DFT results

## cubic Rh (space group Fm-3m, #225), (111) cleavage through a layer of substitutional Te on Rh sites, 4.0 Te per nm² or 1 per 4 primitive cells of the plane, neutral cell, cut between atomic planes 2.19 Å apart, with Te in the crystal before cleaving
r²SCAN results
Bader charge on Te: 0.55 e
nearest Te–Rh separation: 2.687 Å
out-of-plane expansion at the sheet: 0.16 Å